Simulation summary

Crystal & Symmetry & Theory & Remark & Alloy formation energy referenced to the Im-3m phases of gold and indium [meV atom⁻¹] \\
\hline
cubic AuIn3 & #225 & rSCAN & doubtful: it includes the strain energy of another functional's geometry & -21.64 \\